Task: estimate the rev-vdW-DF2 result for AlB3N4 in Pm (-2% uniaxial strain along [100]).
Answer: theoretical E_gap 2.68 eV

Task: estimate the HSE06+D4 result for LiAuCl2 (lithium gold chloride) in R-3m (at the lattice parameters of LiAgCl2).
Answer: theoretical E_gap 2.27 eV